Calculated properties

amorphous InGaZnO4 surface model (OH coverage = 6.9 nm⁻²), band of the symmetric Si-C stretch of CH3 bonded to Si (one mode per cell) at the reacting site after the step O-H* + SiMe3(NMe2) → O-SiMe3* + HNMe2, 1.2 nm² per periodic cell | r2SCAN+rVV10 (remark: one small patch, and a learned potential made the glass; the product may have lower forms) | mean bond distance of the stretching bonds 1.870 Å | Cartesian harmonic force constant k coupling the two atoms along their bond 14.5 eV/Å² | assigned motion's contribution to the vibrational band 76 %
α-cristobalite SiO2(101) with a single-silanol density of 4.9 nm⁻², band of the Si-O stretch of OH bonded to Si (mixed with the bend of OH bonded to Si; motion of the slab's own bonds; 8 modes per cell) at the reacting site before the step O-H* + MoCl5 → O-MoCl4* + HCl, 1.6 nm² per periodic cell | DFT-PBEsol | mean bond distance of the stretching bonds 1.641 Å
β-Si3N4(0001) with surface densities of 6.0 nm⁻² for NH2 and 6.0 nm⁻² for NH, band of the antisymmetric Hf-N stretch of NH2 bonded to Hf (mixed with the motion of the slab's own bonds; the higher in wavenumber of 2 such; one mode per cell) at the reacting site after the step N-H* + N-Hf(NH2)3* → (N)2Hf(NH2)2* + NH3 (earlier: HfCl4 binds at N-H and loses Cl as HCl, then NH3 replaces the grafted group's Cl with NH2, releasing HCl (three times)), 1.5 nm² per periodic cell | rev-vdW-DF2 (remark: the product may have lower forms) | mean bond distance of the stretching bonds 2.106 Å
aminated monoclinic HfO2(001) with 3.8 bridging NH2 and 3.8 bridging OH per nm², band of the Hf-N stretch of NH bonded to three Hf (mixed with the antisymmetric Hf-O stretch of O bonded to three Hf; skeletal bend at Hf bonded to N and five O; the lower in wavenumber of 2 such; one mode per cell) at the reacting site after the step N-H* + HfCl4 → N-HfCl3* + HCl, 1.1 nm² per periodic cell | DFT-PBEsol (remark: the product may have lower forms) | mean bond distance of the stretching bonds 2.068 Å
uncovered (0001) face of ruthenium, band of the symmetric Ru-O stretch of O bonded to three Ru (the lower in wavenumber of 2 such; one mode per cell) at the reacting site after the step RuO4 → RuO3* + O*, 1.0 nm² per periodic cell | DFT-PBEsol (remark: the product may have lower forms) | mean bond distance of the stretching bonds 1.972 Å
clean (2 × 1) Si(001) surface, band of the Ge-Si stretch of SiH2 bonded to Cl and Ge (mixed with the motion of the slab's own bonds; one mode per cell) at the reacting site after the step SiH3Cl(g) → SiH2Cl* + H* (at the two atoms of one dimer (bare Si and bare Ge)), 2.4 nm² per periodic cell | r2SCAN+rVV10 (remark: the product may have lower forms) | mean bond distance of the stretching bonds 2.373 Å | Cartesian harmonic force constant k coupling the two atoms along their bond 8.6 eV/Å² | assigned motion's contribution to the vibrational band 68 %
Ge(100)-p(2×2) (clean, buckled dimers), band of the C-H stretch of CH3 bonded to N (the higher in wavenumber of 2 such; one mode per cell) at the reacting site after the step Hf(NEtMe)4 → Hf(NEtMe)3* + NEtMe*, 1.3 nm² per periodic cell | DFT-PBEsol (remark: another conformer than in r2SCAN+rVV10; the product may have lower forms) | mean bond distance of the stretching bonds 1.115 Å
4H-SiC(0001), with one H on each top Si atom, band of the antisymmetric Hf-N stretch of N bonded to two C and Hf (mixed with the rock of CH3 bonded to N; symmetric N-C stretch of CH3 bonded to N; 2 modes per cell) at the reacting site after the step Si-H* + Hf(NMe2)4 → Si-Hf(NMe2)3* + HNMe2, 1.0 nm² cell | r2SCAN+rVV10 (remark: the product may have lower forms) | mean bond distance of the stretching bonds 2.020 Å | Cartesian harmonic force constant k coupling the two atoms along their bond 18.8 eV/Å² | assigned motion's contribution to the vibrational band 43 %
otherwise H-terminated Si0.25Ge0.75(001)-(2×1), band of the antisymmetric Si-B stretch of BH2 bonded to two Si (mixed with the motion of the slab's own bonds; one mode per cell) at the reacting site after the step B2H6(g) → BH3* + BH3(g) (at the two atoms of one dimer (bare Si and bare Si)), 2.5 nm² per periodic cell | r2SCAN+rVV10 (remark: the product may have lower forms) | mean bond distance of the stretching bonds 2.237 Å | Cartesian harmonic force constant k coupling the two atoms along their bond 4.3 eV/Å² | assigned motion's contribution to the vibrational band 57 %
uncovered (110) face of tungsten, band of the symmetric W-O stretch of O bonded to Mo and two W (mixed with the Mo-O stretch of O bonded to Mo and two W; one mode per cell) at the reacting site before the step MoO2Cl* → MoO2* + Cl* (earlier: MoO2Cl2 dissociates at its bond to Cl), 1.1 nm² per periodic cell | rev-vdW-DF2 (remark: other bonds also changed, which the equation doesn't show) | mean bond distance of the stretching bonds 2.085 Å
uncovered (111) face of iridium, band of the C-H stretch of CH bonded to two C and Ir (the higher in wavenumber of 2 such; 4 modes per cell) at the reacting site before the step C5H5* + H* → CpH (earlier: CpH dissociates at a bond to H), 1.0 nm² per periodic cell | DFT-PBEsol | mean bond distance of the stretching bonds 1.094 Å
amorphous Al2O3 with 7.2 OH per nm², band of the O-H stretch of OH bonded to Al and Hf (one mode per cell) at the reacting site after the step O-H* + HfCl4 → O-HfCl3* + HCl, 1.1 nm² cell | DFT-PBEsol (remark: one small patch, and a learned potential made the glass; other bonds also changed, which the equation doesn't show; the product may have lower forms) | mean bond distance of the stretching bonds 0.970 Å
bare TiN(100), band of the symmetric C-H stretch of CH3 bonded to Si (3 modes per cell) at the reacting site after the step SiMe3Cl → SiMe3* + Cl*, 1.2 nm² per periodic cell | DFT-PBEsol (remark: the product may have lower forms) | mean bond distance of the stretching bonds 1.110 Å
uncovered (110) face of molybdenum, band of the antisymmetric C-H stretch of CH2 bonded to C and three Mo (one mode per cell) at the reacting site before the step Et* → CH2=CH2* + H* (earlier: Et is adsorbed alone), 1.1 nm² per periodic cell | rev-vdW-DF2 | mean bond distance of the stretching bonds 1.136 Å